formula, case, functional, remark, "base-10 logarithm of the reaction probability per incident gas molecule at 300 °C, if not blocked by the layer"
elementary step (CH3)2NNH2* → N(CH3)2* + NH2* over Rh(111) in the presence of 3.0 preadsorbed CH2CHCH2 species per nm², 1.01 nm² cell, harmonic transition-state theory on rev-vdW-DF2, "this method missed its lab check on clean surfaces' barriers; any barrier to entering the layer is left out; may be too fast, as any rise to the separated fragments isn't counted", -0.3
reaction Ir(MeCp)(chd)* → Ir(chd)* + (MeCp)* on Ir(211) precovered with 1.6 (MeCp) per nm², "1.82 nm² cell, chd: 1,3-cyclohexadiene", harmonic transition-state theory on RPBE//rev-vdW-DF2, "may be too fast, as any rise to the separated fragments isn't counted", -17.6